- bare InP(110), surface In atom (bonded to 3 P, and to Si of the adsorbate; 0.2 Å below the adsorbate-free surface's top heavy atom) beside the adsorbed product of the step Si2Cl6 → SiCl3* + SiCl3* (SiCl3 = trichlorosilyl), coverage 0.68 per nm²: HSE06 ΔSCF on r2SCAN+rVV10 geometries (remark: its lab check passed, but had no case like this; the product may have lower forms) core-level In 3d5/2 binding-energy shift (relative to the substrate's own line) 0.10 eV
- C-type (bixbyite) In$_{2}$O$_{3}$(111) without adsorbates, surface In atom (bonded to 4 O, and to Cl of the adsorbate; 0.8 Å below the adsorbate-free surface's top heavy atom) beside reacted TiCl4 (split into Cl3Ti (on In and O) and Cl (on In)), adsorption density 0.56 nm⁻²: HSE06 ΔSCF on r2SCAN+rVV10 geometries (remark: its lab check passed, but had no case like this; other products may be lower) core-level In 3d5/2 binding-energy shift (relative to the substrate's own line) 0.24 eV
- pristine Pt(111), In atom (in C2H6In; bonded to 2 C, and to 3 Pt of the surface) of the adsorbed product of the step InMe3 → InMe2* + Me*, adsorption density 0.94 nm⁻²: PBEsol ΔSCF on r2SCAN+rVV10 geometries (remark: not checked against measurements; the program warned about the relaxation's electronic state; the product may have lower forms) core-level In 3d5/2 binding-energy shift (relative to In bonded to 3 C in gaseous InMe3, after adding the adsorbate-free surface's work function) -1.32 eV
- clean surface of InGaZnO$_{4}$ in the amorphous phase, surface In atom (bonded to 3 O, and to N of the adsorbate; 1.0 Å below the adsorbate-free surface's top heavy atom) beside the adsorbed product of the step Hf(NMe2)3* → Hf(NMe2)2* + NMe2* (earlier: Hf(NMe2)4 dissociates at its bond to NMe2), adsorption density 0.86 nm⁻²: HSE06 ΔSCF on r2SCAN+rVV10 geometries (remark: its lab check passed, but had no case like this; one small patch, and a learned potential made the glass; the product may have lower forms) core-level In 3d5/2 binding-energy shift (relative to the substrate's own line) -0.10 eV